Q: What does r2SCAN+D4 give for BiF5 (I4/mcm)?
A: The net moment is 0.00 μB/atom.

Task: estimate the PBEsol+DMFT at 600 K result for Mn2TlAsTe (I4mm) (double counting: following, kelvin: 600).
Answer: magnetic ions' share of the states at the poorer edge of the gap by DMFT, taken as 0 if there is no gap or a wide band sets it 19 %

Task: estimate the DFT-PBE result for CuPtF6 (P-1).
Answer: density 5.85 g/cm³, energy above competing phases -59 meV/atom and cohesive energy 3.41 eV/atom

Task: estimate the r2SCAN+U result for NbVO3(OH) (Cc).
Answer: calculated band gap 0.68 eV

Task: estimate the r2SCAN+rVV10 result for Cu3MoCl6 (P31m).
Answer: energy of formation -0.83 eV/atom

Task: estimate the DFT-PBE result for Cu3FeS8 (R-3).
Answer: calculated band gap 0.00 eV

Task: estimate the r2SCAN+D4 result for PH2F3 (R3).
Answer: energy of formation -1.71 eV/atom

Q: What does r2SCAN+rVV10 give for ReNBr3 (P-1)?
A: The net moment is 0.00 μB/atom.

Task: estimate the DFT-r2SCAN result for VFe2Al5 (I4/mmm).
Answer: energy of formation -0.24 eV/atom

Task: estimate the DFT-PBE result for Ag2MnSnSe4 (Pmn2_1).
Answer: density 5.32 g/cm³, energy above competing phases 35 meV/atom and cohesive energy 3.12 eV/atom

Task: estimate the DFT-r2SCAN result for NaBa4Bi3O12 (Im-3m).
Answer: energy of formation -1.99 eV/atom

Q: What does DFT-r2SCAN give for Hf4Sb2H (I4/mmm)?
A: The shear modulus is 27 GPa and the Young's modulus is 76 GPa.

Q: What does DFT-HSE06 give for Cs2PbBrF5 (Cm)?
A: The calculated least direct gap is 3.97 eV.

Q: What does r2SCAN+D4 give for hexagonal Bi2Ge2Te5 (P-3m1)?
A: The density is 7.08 g/cm³ and the energy above competing phases is 20 meV/atom.
As measured, it has a density of 7.28 g/cm³ (trigonal, 87 K, calculated from lattice parameters).

Q: What does DFT-HSE06 give for Cu3MoO6 (P-1)?
A: The calculated band gap is 1.81 eV.

Task: estimate the DFT-HSE06 result for CsCuZn2Se3 (P222_1).
Answer: calculated band gap 2.71 eV